Computed values

K4Sc2S5 (space group P21/c); r²SCAN+rVV10; shear modulus G 19 GPa; E 49 GPa
La7RhTi7NbSb8O48 (space group P3); DFT-r2SCAN; bulk modulus B 104 GPa